- TaCl5 adsorbed on Al-terminated Al3Ta(110) precovered with 7.2 Cl per nm², 1.4 nm² cell: rev-vdW-DF2 (remark: the surface itself rearranges; the layer rearranges into a lower form than its reference; may include a further rebuilding of the surface) shortest bond from adsorbate Cl to surface Al 2.49 Å, longest Ta-Cl bond length within the adsorbate 2.47 Å